{"compound": "Y3AgAl3Sn2", "space_group": "P-62m", "method": "r2SCAN meta-GGA", "ρλ product along the least favorable axis [×10⁻¹⁶ Ω m²]": 30.8}
{"compound": "orthorhombic intermetallic Sc2Zn5Ga", "space_group": "No. 63", "method": "r2SCAN meta-GGA", "ρλ product along the least favorable axis [×10⁻¹⁶ Ω m²]": 21.7}
{"compound": "CaPd2Au3", "space_group": "P6/mmm", "method": "r2SCAN meta-GGA", "ρλ product along the least favorable axis [×10⁻¹⁶ Ω m²]": 17.3}
{"compound": "SrAgIn", "space_group": "Imm2", "method": "r2SCAN meta-GGA", "ρλ product along the least favorable axis [×10⁻¹⁶ Ω m²]": 36.6}
{"compound": "tetragonal intermetallic Ti4NbRh5", "space_group": "No. 123", "method": "r2SCAN meta-GGA", "ρλ product along the least favorable axis [×10⁻¹⁶ Ω m²]": 34.4}
{"compound": "tetragonal intermetallic NbPd6Cu", "space_group": "No. 123", "method": "r2SCAN meta-GGA", "ρλ product along the least favorable axis [×10⁻¹⁶ Ω m²]": 14.5}
{"compound": "LaRh2As2", "space_group": "I4/mmm", "method": "r2SCAN meta-GGA", "ρλ product along the least favorable axis [×10⁻¹⁶ Ω m²]": 12.9}
{"compound": "MoPt5", "space_group": "Cmmm", "method": "r2SCAN meta-GGA", "ρλ product along the least favorable axis [×10⁻¹⁶ Ω m²]": 14.7, "degree of transport spin polarisation [%]": 15}
{"compound": "hexagonal intermetallic ErV6Sn6", "space_group": "No. 191", "method": "r2SCAN meta-GGA", "ρλ product along the least favorable axis [×10⁻¹⁶ Ω m²]": 53.0}
{"compound": "PtCr2O6", "space_group": "Pnnm", "method": "r2SCAN+U", "ρλ product along the least favorable axis [×10⁻¹⁶ Ω m²]": 528, "degree of transport spin polarisation [%]": 100}
{"compound": "Sc8P3NSe4", "space_group": "R-3m", "method": "r2SCAN meta-GGA", "ρλ product along the least favorable axis [×10⁻¹⁶ Ω m²]": 37.6}
{"compound": "tetragonal intermetallic MgIn19", "space_group": "No. 123", "method": "r2SCAN meta-GGA", "ρλ product along the least favorable axis [×10⁻¹⁶ Ω m²]": 11.2}
{"compound": "Y5RuAg4", "space_group": "P4/mmm", "method": "r2SCAN meta-GGA", "ρλ product along the least favorable axis [×10⁻¹⁶ Ω m²]": 17.1}
{"compound": "rhombohedral intermetallic Ba6Pd2PtAu", "space_group": "No. 146", "method": "r2SCAN meta-GGA", "ρλ product along the least favorable axis [×10⁻¹⁶ Ω m²]": 44.3}
{"compound": "orthorhombic intermetallic V6GaAl", "space_group": "No. 38", "method": "r2SCAN meta-GGA", "ρλ product along the least favorable axis [×10⁻¹⁶ Ω m²]": 31.5}
{"compound": "hexagonal lithium copper phosphide Li2CuP", "space_group": "No. 194", "method": "r2SCAN meta-GGA", "ρλ product along the least favorable axis [×10⁻¹⁶ Ω m²]": 123}